First-principles data

| formula | symmetry | system | functional | remark | bond angle O-H-Na [degrees] |
|---|---|---|---|---|---|
| Cu2O | Pn-3m | Na on Cu's site next to interstitial H, charge +1, C1 symmetry, atom: the defect's H, with 1 O and 1 Na as neighbours | r²SCAN | the structure may be metastable in r2SCAN | 83 |